Simulation summary

Calculations on a surface Hf atom (bonded to 5 O, and to O of the adsorbate; 0.8 Å below the adsorbate-free surface's top heavy atom) beside intact adsorbed N2O on bare monoclinic HfO2(001) (coverage 0.95 per nm²) with r²SCAN on r²SCAN+rVV10 geometries (remark: the surface is metastable, as it has a lower form) yield a net Bader charge of the hafnium atom in the ground state of 2.63 e and a net Bader charge of the core-ionized hafnium atom, core-hole charge included of 2.77 e.